Calculated properties

* Cu6GeGa (Pmm2, orthorhombic): DFT (PBEsol) crystal density 8.954 g/cm³, average distance from each atom to its closest neighbor 2.562 angstrom, a-axis length 4.170 angstrom, lattice parameter b 5.179 angstrom, lattice parameter c 4.497 angstrom, average Ge-site bond length (12 nearest neighbors) 2.581 angstrom
* La2CdGa (Amm2, orthorhombic): DFT (PBE) crystal density 6.584 g/cm³, average distance from each atom to its closest neighbor 3.106 angstrom, a-axis length 4.784 angstrom, lattice parameter b 3.894 angstrom, lattice parameter c 12.46 angstrom, average Ga-site bond length (2 nearest neighbors) 2.950 angstrom
* HfMoN2 (P-6m2, hexagonal): DFT (PBEsol) crystal density 11.90 g/cm³, average distance from each atom to its closest neighbor 2.178 angstrom, a-axis length 2.974 angstrom, lattice parameter c 5.507 angstrom, average Hf-site bond length (6 nearest neighbors) 2.248 angstrom
* ordered Zr0.75Hf0.25Se2 (Pmm2, orthorhombic): PBE+D3(BJ) crystal density 5.815 g/cm³, average distance from each atom to its closest neighbor 2.596 angstrom, a-axis length 3.732 angstrom, lattice parameter b 10.71 angstrom, lattice parameter c 7.745 angstrom, average Hf-site bond length (6 nearest neighbors) 2.670 angstrom
* VZr (Pm-3m), +2.4% uniaxial strain along [001]: DFT (PBEsol) crystal density 6.427 g/cm³, average distance from each atom to its closest neighbor 2.879 angstrom, smallest first-neighbour distance of vanadium 2.879 angstrom, longest V bond length in the first coordination shell 2.879 angstrom, strain averaged over the two transverse directions -0.889 %
* InAlSeTe2 (R3m, rhombohedral): rVV10 crystal density 5.519 g/cm³, average distance from each atom to its closest neighbor 2.838 angstrom, a-axis length 4.086 angstrom, lattice parameter c 29.72 angstrom, average Al-site bond length (6 nearest neighbors) 2.818 angstrom
* SiGe (P63/mmc): DFT (PBEsol) crystal density 4.742 g/cm³, average distance from each atom to its closest neighbor 2.605 angstrom, a-axis length 3.760 angstrom, lattice parameter c 5.762 angstrom, shortest Si nearest-neighbor distance 2.605 angstrom
* ordered Mg0.5Cd0.25Zn0.25S (Pm, monoclinic): DFT (PBEsol) crystal density 3.316 g/cm³, average distance from each atom to its closest neighbor 2.392 angstrom, a-axis length 6.873 angstrom, lattice parameter b 3.969 angstrom, lattice parameter c 6.914 angstrom, β (conventional cell) 109.7 deg
* indium phosphide, +1.2% biaxial strain in the (001) plane: DFT (PBEsol) crystal density 4.719 g/cm³, average distance from each atom to its closest neighbor 2.554 angstrom, smallest first-neighbour distance of phosphorus 2.554 angstrom, longest P bond length in the first coordination shell 2.554 angstrom, out-of-plane strain normal to (001) -1.353 %; vs experiment: unstrained InP (F-43m): density 4.79 g/cm³ (theoretical density)
* YSc4BN6 (P3m1, trigonal): DFT (PBEsol) crystal density 3.756 g/cm³, average distance from each atom to its closest neighbor 1.979 angstrom, a-axis length 3.601 angstrom, lattice parameter c 14.31 angstrom, average Sc-site bond length (4 nearest neighbors) 2.095 angstrom
* Pb2AlNbO6 (Pmm2): DFT-LDA crystal density 8.816 g/cm³, average distance from each atom to its closest neighbor 2.024 angstrom, a-axis length 3.899 angstrom, lattice parameter b 7.734 angstrom, lattice parameter c 3.937 angstrom, average Al-site bond length (6 nearest neighbors) 1.941 angstrom
* thallium hexachlorostannate (Fm-3m, cubic), -0.8% biaxial strain in the (110) plane: DFT (PBE) crystal density 4.573 g/cm³, average distance from each atom to its closest neighbor 2.721 angstrom, smallest first-neighbour distance of thallium 3.603 angstrom, longest Tl bond length in the first coordination shell 3.660 angstrom, out-of-plane strain normal to (110) 0.704 %